Computed values

Calculations on Li<sub>Al</sub>-V<sub>N</sub> in wurtzite AlN (charge 0, spin 1/2, about Cs symmetry, nucleus: N with 4 Al at 1.85 to 1.91 Å, 1.85 Å from the atom with the most spin, mean of 2 alike, the higher in isotropic coupling's size of 2 such) with HSE yield a principal ¹⁴N hyperfine value (smallest in size) of 4.78 MHz, a principal ¹⁴N hyperfine value (middle in size) of 4.81 MHz, a principal ¹⁴N hyperfine value (largest in size) of 9.51 MHz and a core-polarization part of the isotropic ¹⁴N hyperfine coupling of -1.36 MHz.